First-principles data

Crystal, System, Theory, Remark, Result
α-cristobalite SiO₂(101) surface with a coverage of 4.9 F/nm², "etch step (*O)2SiF2 + CF3(g) → (*O)SiF2(CF3) + *O• (CF3• breaking the Si-O back bond, from the Si side; once the site has reacted with 1 HF), periodic slab with a lateral area of 1.63 nm²", transition-state theory on HSE06-D3(BJ)//r2SCAN+rVV10, this method missed its lab check on barriers; a lower path may exist; its electronic state is in doubt; semilocal DFT tends to lower or remove radicals' barriers, "log10 of the rate of crossing the barrier in s⁻¹ (from the gas at 1 Torr, per free site, 25 °C) -43.2; log10 of the rate of crossing the barrier in s⁻¹ (from the gas at 1 Torr, per free site, 250 °C) -23.8; log10 of the rate of crossing the barrier in s⁻¹ (from the gas at 1 Torr, per free site, 600 °C) -13.3; log10 of the rate constant of crossing the barrier in s⁻¹ (from the adsorbed state, 25 °C) -34.5"
c-BN, "complex of B-site Mg and B-site C (MgB–CB), charge -1, spin 1/2, about C1 symmetry, nucleus: C with 3 N at 1.40 to 1.48 Å, part of the defect and with the most spin", hybrid DFT (HSE06), this charge is never the stable one, principal ¹³C hyperfine value (smallest in size) 165 MHz; principal ¹³C hyperfine value (middle in size) 166 MHz; principal ¹³C hyperfine value (largest in size) 382 MHz; core-polarization part of the isotropic ¹³C hyperfine coupling -87.1 MHz